DFT results

With SevenNet-l3i5 (machine-learned potential), we obtain for scandium indium gallium oxide (Sc2InGaO6) (space group P-3m1) a bulk modulus B0 of 153 GPa.